Computed values

## body-centered cubic rubidium
r²SCAN results
elastic constant C33: 3.1 GPa
elastic constant C44: 1.8 GPa
elastic constant C66: 1.8 GPa
experiment: C44 1.71 GPa (cubic, single crystal, 170 K)

## Pa₂Ir₆B in Fm3̄m
r²SCAN results
principal EFG component Vzz at the Ir site: -11.9 ×10²¹ V/m²
EFG asymmetry parameter η at the Ir site: 0.00
magnitude of the Ir quadrupole coupling constant: 234 MHz
highest Ir NQR frequency: 117 MHz

## Y₂Ir₂Zn₁₅ in R3̄m, 193Ir Mössbauer spectrum
r²SCAN results
quadrupole splitting ΔEQ of Ir: -0.26 mm/s

## LaYZn₂As₂O₂ in P4mm, F_O center, in the growth limit that most favours this defect
r2SCAN with HSE06 band edges results
remark: further charges may be stable
defect formation energy at the valence band maximum (q = +1): -0.43 eV

## O-terminated diamond (110) with a CrSi overlayer
r²SCAN results
interface energy per unit area: -2.63 J/m2

## Cr₂Mn₃Ga in P4/mmm
r²SCAN results
remark: elastically unstable
C11: 71.5 GPa

## GeAsSe in C2/m
r2SCAN+rVV10 shifted to the HSE06 gap results
threshold energy for direct absorption of 10 per micrometer: 2.32 eV

## cubic K₂Se (110) on tetragonal Bi₂O₂Se (103)
r2SCAN+rVV10 with HSE06 band edges results
band offset CBM(K₂Se) − CBM(Bi₂O₂Se): 1.49 eV